Computed values

| Compound | Space group | System | Functional | Remark | Result |
|---|---|---|---|---|---|
| AgPdV | C2/c | - | HSE | - | computed energy gap 0.00 eV |
| Cu$_{2}$Ag$_{3}$Au$_{2}$ | Cmmm | - | GGA-PBEsol | - | DOS near E$_{F}$ (about ±0.2 eV) 0.290 states/eV per atom; VRH shear modulus G 40.67 GPa; VRH Young's modulus 111.4 GPa; Hill-averaged Poisson ratio 0.369; longitudinal wave velocity of the polycrystalline aggregate 3.874 km/s; transverse sound velocity v$_{t}$ of the polycrystalline aggregate 1.762 km/s |
| Sn$_{2}$In$_{3}$AgS$_{8}$ | R3m | - | HISS | - | DOS near E$_{F}$ (about ±0.4 eV) 0.036 states/eV per atom |
| PtSr$_{2}$Ba$_{3}$ | Immm | - | GGA-PBEsol | - | wavenumber of the lowest-lying optical phonon at the Brillouin zone centre (negative if imaginary) 25.51 cm-1 |
| ordered YSc$_{1.5}$Al$_{0.5}$N$_{3}$ | C2 | neutral missing N atom (site 1 of 3), 48-atom cell | r²SCAN+D3(BJ) | - | computed widest gap in the density of states around E$_{F}$ 0.772 eV; computed E$_{LUMO}$ − E$_{HOMO}$ 0.000 eV |
| Ba4CaF10 | I4/m | - | HSE | - | average volume per atom 18.6 Å3/atom |
| alpha-cristobalite germanium(IV) oxide | - | H dopant on an O site, 1 in 16 | DD-r²SCANH | - | computed E$_{LUMO}$ − E$_{HOMO}$ 3.395 eV; cell spin magnetic moment 1 μB; largest local spin magnetic moment μ$_{spin}$ 0.124 μB |
| PdAl | P213 | Zn substituting for Pd, 1 in 16 | DFT-LDA | doubtful: it includes the strain energy of another functional's geometry | substitution energy E$_{sub}$ 1.41 eV |